Calculated properties

When SiCl3F on Co/Si-terminated CoSi(100) is calculated with r2SCAN+rVV10//rev-vdW-DF2 (remark: the same calculation in rev-vdW-DF2 missed its lab check on binding energies; the slab's lower magnetic state isn't used), the harmonic free energy of adsorption at 10 Pa and 200 °C is 0.54 eV, the harmonic free energy of adsorption at 10 Pa and 300 °C is 0.79 eV and the harmonic free energy of adsorption at 10 Pa and 400 °C is 1.03 eV.
We ran rev-vdW-DF2 on AlH3 on Al/Sc-terminated Al3Sc(111) (remark: this method missed its lab check on binding energies; some starts fell apart, so it may be short-lived) and found that its harmonic free energy of adsorption at 10 Pa and 200 °C is -0.76 eV, its harmonic free energy of adsorption at 10 Pa and 300 °C is -0.52 eV and its harmonic free energy of adsorption at 10 Pa and 400 °C is -0.29 eV.